DFT results

gas-phase reaction MoCl4 + NH3 → MoCl3(NH2) + HCl by PBE0-D3(BJ) -> magnitude of the imaginary vibrational frequency at the first-order saddle point 437 1/cm, length of the N-H bond being cleaved at the first-order saddle point 1.633 angstrom, length of the Mo-Cl bond being cleaved at the first-order saddle point 2.740 angstrom, Cl-H distance of the forming bond at the TS 1.371 angstrom, Mo-N distance of the forming bond at the TS 1.989 angstrom
gas-phase reaction V(NEt2)4 + H2O → V(NEt2)3(OH) + HNEt2 by PBE0-D3(BJ) -> magnitude of the imaginary vibrational frequency at the first-order saddle point 656 1/cm, length of the O-H bond being cleaved at the first-order saddle point 1.146 angstrom, length of the V-N bond being cleaved at the first-order saddle point 2.101 angstrom, N-H distance of the forming bond at the TS 1.346 angstrom, V-O distance of the forming bond at the TS 2.275 angstrom
gas-phase reaction BH2(NEtMe) → BH3 + MeN=CHMe by PBE0-D3(BJ) -> magnitude of the imaginary vibrational frequency at the first-order saddle point 344 1/cm, length of the C-H bond being cleaved at the first-order saddle point 2.172 angstrom, length of the B-N bond being cleaved at the first-order saddle point 1.733 angstrom, B-H distance of the forming bond at the TS 1.230 angstrom
gas-phase reaction BEt3 + H2S → BEt2(SH) + C2H6 by PBE0-D3(BJ) -> magnitude of the imaginary vibrational frequency at the first-order saddle point 888 1/cm, length of the S-H bond being cleaved at the first-order saddle point 1.592 angstrom, length of the B-C bond being cleaved at the first-order saddle point 1.751 angstrom, C-H distance of the forming bond at the TS 1.467 angstrom, B-S distance of the forming bond at the TS 2.116 angstrom
gas-phase reaction B(OMe)3 + H2S → B(OMe)2(SH) + MeOH by PBE0-D3(BJ) -> magnitude of the imaginary vibrational frequency at the first-order saddle point 779 1/cm, length of the S-H bond being cleaved at the first-order saddle point 1.725 angstrom, length of the B-O bond being cleaved at the first-order saddle point 1.522 angstrom, O-H distance of the forming bond at the TS 1.135 angstrom, B-S distance of the forming bond at the TS 2.365 angstrom
the gas-phase reaction Sc(OtBu)3 → Sc(OH)(OtBu)2 + Me2C=CH2 by PBE0-D3(BJ) -> magnitude of the imaginary vibrational frequency at the first-order saddle point 1874 1/cm, length of the C-H bond being cleaved at the first-order saddle point 1.318 angstrom, length of the O-C bond being cleaved at the first-order saddle point 2.020 angstrom, O-H distance of the forming bond at the TS 1.326 angstrom
gas-phase reaction Si2H6 → SiH(SiH3) + H2 by PBE0-D3(BJ) -> magnitude of the imaginary vibrational frequency at the first-order saddle point 949 1/cm, shortest Si-H distance in the transition state (breaking bond) 1.549 Å, longest Si-H distance in the transition state (breaking bond) 1.635 Å, H-H distance of the forming bond at the TS 1.110 angstrom
gas-phase reaction SiH3(NMe2) + HF → SiH2F(NMe2) + H2 by PBE0-D3(BJ) -> magnitude of the imaginary vibrational frequency at the first-order saddle point 997 1/cm, length of the F-H bond being cleaved at the first-order saddle point 1.223 angstrom, length of the Si-H bond being cleaved at the first-order saddle point 1.734 angstrom, H-H distance of the forming bond at the TS 0.956 angstrom, Si-F distance of the forming bond at the TS 1.987 angstrom